DFT results

phosphorus substituted for tungsten at the (103)[010] symmetrical tilt grain boundary in C11b-structured WSi<sub>2</sub>, 1.00 nm² per solute atom | r2SCAN meta-GGA (remark: not checked against measurements) | effect of solute on work of separation, per solute atom, Rice-Wang (positive = cohesion-enhancing, negative = embrittling), ground-state solute site on either fracture surface -3.94 eV | change in work of separation per unit area (solute at its most stable site on either fracture surface) -0.63 J/m² | free-surface segregation energy ΔE<sub>seg</sub>^FS in WSi<sub>2</sub>, relative to the solute on a substitutional bulk site, for the most stable site on either fracture surface (negative = segregation favored) -5.52 eV
B in an interstitial site at the commensurate NiAl(110)/TaN(0001) interface, TaN in the WC-type structure with Ta termination, 1 solute per 1.51 nm², 13:20 surface unit cell match, twist angle 16.1°, TaN strain 1.5% and -0.6% | r2SCAN meta-GGA (remark: this method missed its lab check; an idealized interface, with no sites tried inside the TaN; the host has moments that may be an artifact; the conductor would break within itself first) | change in Griffith work of interfacial separation per solute atom (Rice-Wang, negative if embrittling), solute on the NiAl fracture surface 0.99 eV | change in ideal work of separation per unit area on solute segregation, solute remaining on the NiAl surface 0.11 J/m²
S at the Σ5 (001) twist grain boundary in fcc Cu, one solute atom per 0.64 nm² | r2SCAN meta-GGA (remark: only its sign was checked against measurements) | effect of solute on work of separation, per solute atom, Rice-Wang (positive = cohesion-enhancing, negative = embrittling), ground-state solute site on either fracture surface -2.12 eV | change in work of separation per unit area (solute at its most stable site on either fracture surface) -0.53 J/m²
Σ5 (310)[001] symmetric tilt coincidence-site-lattice boundary in CsCl-type RuAl with S occupying the Ru site, 0.84 nm² per solute atom | r2SCAN meta-GGA (remark: not checked against measurements) | effect of solute on work of separation, per solute atom, Rice-Wang (positive = cohesion-enhancing, negative = embrittling), ground-state solute site on either fracture surface -2.01 eV | change in work of separation per unit area (solute at its most stable site on either fracture surface) -0.38 J/m² | free-surface segregation energy ΔE<sub>seg</sub>^FS in RuAl, relative to the solute on a substitutional bulk site, for the most stable site on either fracture surface (negative = segregation favored) -4.54 eV
O at the Σ3 symmetric tilt boundary with (112) boundary plane and [1-10] tilt axis in fcc Al, 0.78 nm² per solute atom | RPBE (remark: only its sign in r2SCAN was checked against measurements) | effect of solute on work of separation, per solute atom, Rice-Wang (positive = cohesion-enhancing, negative = embrittling), ground-state solute site on either fracture surface -0.68 eV
As substituting for Si at the (112)[1-10] symmetric tilt grain boundary in C11b MoSi2, one solute atom per 0.82 nm² | DFT (PBEsol) (remark: not checked against measurements) | effect of solute on work of separation, per solute atom, Rice-Wang (positive = cohesion-enhancing, negative = embrittling), ground-state solute site on either fracture surface -1.06 eV
Ta at the Σ13 symmetric tilt grain boundary of bcc Mo with boundary plane (510) and tilt axis [001], 0.76 nm² per solute atom | RPBE (remark: only its sign in r2SCAN was checked against measurements) | effect of solute on work of separation, per solute atom, Rice-Wang (positive = cohesion-enhancing, negative = embrittling), ground-state solute site on either fracture surface 0.41 eV
interstitial F at the metastable form of the Σ5 (310)[001] symmetric tilt grain boundary in θ-CuAl2, 0.91 nm² per solute atom | DFT (PBEsol) (remark: not checked against measurements) | effect of solute on work of separation, per solute atom, Rice-Wang (positive = cohesion-enhancing, negative = embrittling), ground-state solute site on either fracture surface -0.92 eV